First-principles data

Li2MnSnO4 (space group I-4m2) by DFT (r2SCAN) → volume 10.3 Å3/atom
TaTi₄N₄ (space group #87) by r2SCAN+rVV10 → volume 10.6 Å3/atom
Mg16Co15PdGe16 (space group I-42m) by DFT (r2SCAN) → volume 15.4 Å3/atom
M'-fergusonite holmium orthotantalate by r2SCAN+rVV10 → volume 12.0 Å3/atom
Sr4Ir6O19 (space group I23) by DFT (PBEsol) → volume 13.6 Å3/atom
Ni2V4O9 (space group Cc) by r2SCAN+U → volume 9.9 Å3/atom
La7InAl7TiO24 (space group P1) by r2SCANh → volume 11.2 Å3/atom
Ag₃SbSe₄ (space group #31) by hybrid DFT (HSE06) → volume 28.0 Å3/atom
AuBiO₂ (space group #194) by DFT (r2SCAN) → volume 17.7 Å3/atom
Zn₄Se₃S (space group #215) by r2SCAN+rVV10 → volume 21.6 Å3/atom
Mn₂DySi₂ (space group #139) by DFT (r2SCAN) → volume 15.7 Å3/atom
Bi2SnTe4 (space group R-3m) by rev-vdW-DF2 → volume 34.0 Å3/atom
BiAl₅Ca₅ (space group #187) by DFT (r2SCAN) → volume 25.6 Å3/atom
Sc₃ThP₄ (space group #65) by r2SCAN+rVV10 → volume 20.5 Å3/atom
W₈Ta (space group #139) by r2SCAN+rVV10 → volume 16.0 Å3/atom
AlGeSe (space group #166) by r2SCAN+rVV10 → volume 24.2 Å3/atom